compound  space group  method  result
Ba2CeBe2As4  C2/m  r2SCAN + spin-orbit coupling  energy separation of the spin-split valence bands 0.00 meV; VB spin-splitting coefficient α 0.00 eV Å; spin-splitting energy ΔE (CB) 0.00 meV; conduction-band spin-splitting coefficient α 0.00 eV Å
Zn2PdO4  P4122  DFT-r2SCAN  mean atomic volume 10.9 Å³ per atom
Sc2Mn3Si  P63/mmc  DFT-r2SCAN  formation energy -0.37 eV per atom
ordered Sr0.25Ca0.75Cu  P3m1  r2SCAN+rVV10  formation energy -0.06 eV per atom
Au2GeTe  R-3m  DFT-r2SCAN  Te 5s electron count per atom (filled states) 1.9; occupied Te 5s band centre relative to EF -11.64 eV; Te 5p electron count per atom (filled states) 4.3; occupied Te 5p band centre relative to EF -3.49 eV
Nb3V8Sb  P3m1  DFT-r2SCAN  ωp 2.39 eV; rms electron group velocity at EF 1.77 ×10⁵ m/s; electrical resistivity times electron MFP 16.9 ×10⁻¹⁶ Ω m²; min. plasma freq. 1.40 eV; largest principal value of ωp 2.76 eV; ρ × λ (best axis) 13.2 ×10⁻¹⁶ Ω m²
CaCeY2N4  P2/m  DFT-r2SCAN  conduction-band effective mass 0.53 m₀
ordered Sr0.5Ca0.5Si2  I-4m2  DFT-r2SCAN  magnitude of the Ca quadrupole coupling constant 0.465 MHz; highest Ca NQR frequency 0.100 MHz
FeTi3S6  R-3  r2SCAN + spin-orbit coupling  m_orb(Fe) for M ∥ c 0.083 μB; Fe orbital moment for magnetization along the a axis 0.054 μB
LiPb2OsO6  I4/m  DFT-r2SCAN  resistivity × MFP, worst axis 157 ×10⁻¹⁶ Ω m²
PrAu2In4  Pnma  DFT-r2SCAN  interband part of Im ε(ω) at a photon energy of 3 eV 17; interband part of Im ε(ω) at a photon energy of 5 eV 4.4
Ti2TaCu  P4/mmm  DFT-r2SCAN  interband part of Im ε(ω) at a photon energy of 3 eV 14; interband part of Im ε(ω) at a photon energy of 5 eV 13
ScHfFeRu  P4mm  DFT-r2SCAN  nearest-neighbour bond length d(Hf–Fe) 2.75 angstrom; nearest-neighbour bond length d(Hf–Ru) 2.75 angstrom; nearest-neighbour bond length d(Sc–Ru) 2.80 angstrom
LaP3O9·3H2O  P-6  DFT-r2SCAN  lanthanum electric field gradient (Vzz) -4.34 ×10²¹ V/m²; (Vxx − Vyy)/Vzz at the La site 0.00; magnitude of the La quadrupole coupling constant 21.6 MHz; highest La NQR frequency 4.63 MHz; hydrogen electric field gradient (Vzz) 4.01 ×10²¹ V/m²; (Vxx − Vyy)/Vzz at the H site 0.13
La4Sb2AsS  P2/m  r2SCAN+rVV10  magnitude of the S quadrupole coupling constant 1.39 MHz; highest S NQR frequency 0.798 MHz
La2Pt3Zn6  P-62m  DFT-r2SCAN  formation energy -0.70 eV per atom